Task: estimate the r²SCAN result for V_In with 2 added H near the a-HfO2/a-In2O3 interface (0.8 Å into the amorphous In2O3 from interface 1) (remark: one site in one model; not checked against measurements).
Answer: binding energy (positive if bound) relative to 2 separate atoms of interstitial H 4.9 Å into the amorphous In2O3, Fermi level at mid-gap of amorphous In2O3 0.30 eV and H binding energy, positive when bound, referenced to 2 separate H_i 4.9 Å into a-In2O3, E_F at the CBM of a-In2O3 0.42 eV